DFT results

Within TASK on r²SCAN geometries, AlAs (space group F-43m) doped with Cd to 1.4×10²¹ cm⁻³ (6.25% substitution of Al) (periodic neutral impurities, r2SCAN lattice of the undoped host, spin-orbit coupling neglected) (remark: the same calculation in HSE06 missed its lab check) is found to have an optical mass m_opt of the pristine host in the rigid-band approximation (RBA) at equivalent hole doping of 0.575 m_e and an unscreened plasmon energy of the undoped host at matched hole density in the rigid-band approximation (RBA) of 1.81 eV.
Within LAK on r²SCAN geometries, AlSb (space group F-43m) doped with Ge to 1.1×10²¹ cm⁻³ (6.25% substitution of Sb) (periodic dopant array, charge state q = 0, cell fixed to the undoped r2SCAN+rVV10 lattice, no SOC) (remark: the same calculation in HSE06 missed its lab check) is found to have an optical mass m_opt of the pristine host in the rigid-band approximation (RBA) at equivalent hole doping of 0.446 m_e and an unscreened plasmon energy of the undoped host at matched hole density in the rigid-band approximation (RBA) of 1.82 eV.